Calculated properties

hexagonal Ti6IrBi2 (#189) / r2SCAN with spin–orbit coupling / magnetocrystalline anisotropy K: 1.28 MJ/m³ / magnetocrystalline anisotropy energy: 0.46 meV per magnetic atom
rhombohedral AgGaTe2 (silver gallium telluride) (#160) / r2SCAN+rVV10 / root-mean-square displacement of silver along the c axis at 298 K: 0.193 angstrom / rms vibrational amplitude of silver in a direction perpendicular to c at 298 K: 0.221 angstrom / root-mean-square displacement of gallium along the c axis at 298 K: 0.136 angstrom / rms vibrational amplitude of gallium in a direction perpendicular to c at 298 K: 0.137 angstrom / root-mean-square displacement of tellurium along the c axis at 298 K: 0.136 angstrom / rms vibrational amplitude of tellurium in a direction perpendicular to c at 298 K: 0.162 angstrom
NiRhZn (P-3m1) / r2SCAN with spin–orbit coupling / magnetocrystalline anisotropy K: -0.30 MJ/m³ / magnetocrystalline anisotropy energy: -0.070 meV per magnetic atom
La2IrPd3In2 (P3m1) / r²SCAN / iridium electric field gradient (Vzz): 13.1 ×10²¹ V/m² / ηQ(Ir): 0.00 / absolute value of the nuclear quadrupole coupling constant of iridium: 259 MHz / Ir NQR frequency ν_NQR (highest line): 129 MHz
monoclinic zirconia, C_Zr, at the chemical potential limit most favorable to the defect / r2SCAN with HSE06 band edges (remark: further charges may be stable) / defect formation energy at the valence band maximum (q = -2): 10.57 eV / defect formation energy at the valence band maximum (q = -3): 15.23 eV / defect formation energy at the valence band maximum (q = -4): 20.80 eV
TaMn3Pt12 (P4/mmm) / r2SCAN with spin–orbit coupling / magnetocrystalline anisotropy K: -0.64 MJ/m³ / magnetocrystalline anisotropy energy: -0.32 meV per magnetic atom
SiO2(001) [P4_12_12]/Bi4Si3O12(100) [I-43d] junction / r2SCAN+rVV10 with HSE06 band edges (remark: this method missed its lab check) / conduction-band offset (SiO2 minus Bi4Si3O12): 1.77 eV
rock-salt PbTe (Fm-3m), interstitial Pb / HSE (remark: further charges may be stable) / (0/2+) charge transition level above the VBM: 0.98 eV / (0/2+) charge transition level below the CBM: 0.17 eV
tetragonal Ir (iridium) (#136) / r²SCAN / iridium electric field gradient (Vzz): 3.10 ×10²¹ V/m² / ηQ(Ir): 0.28 / absolute value of the nuclear quadrupole coupling constant of iridium: 61.2 MHz / Ir NQR frequency ν_NQR (highest line): 31.0 MHz
β-Li3TaO4 (C2/c), W on Ta's site, in the growth that favours it most / r2SCAN with HSE06 band edges / formation energy with the Fermi level at midgap: -0.47 eV
Pb2ZrTiO6(110) [I4mm] [perovskite (100)]/ZnGa2Te4(100) [I-4] junction / r2SCAN+rVV10 with HSE06 band edges (remark: this method missed its lab check) / conduction-band offset (Pb2ZrTiO6 minus ZnGa2Te4): 1.45 eV
cubic MgZrCoNi (#216) / r2SCAN with spin–orbit coupling / magnetocrystalline anisotropy K: -0.17 MJ/m³ / magnetocrystalline anisotropy energy: -0.064 meV per magnetic atom
orthorhombic Tl2CrCl3F (#65) / r2SCAN+U+rVV10 / energy separation to the next valence band of the same spin: 0.80 eV
Al5P3S3 (Pmm2) / r2SCAN with spin–orbit coupling / intrinsic Seebeck coefficient at 900 K with DOS scattering: -985 μV K⁻¹
P-421m BaS3(100) on P63mc InN(0001)A / r2SCAN+rVV10 with HSE06 band edges / valence-band offset (BaS3 minus InN): -0.23 eV / conduction-band offset (BaS3 minus InN): 1.54 eV
monoclinic CaLaAuTe3 (#11) / r2SCAN+rVV10 / gold electric field gradient (Vzz): 10.6 ×10²¹ V/m² / ηQ(Au): 0.40 / absolute value of the nuclear quadrupole coupling constant of gold: 140 MHz / Au NQR frequency ν_NQR (highest line): 71.9 MHz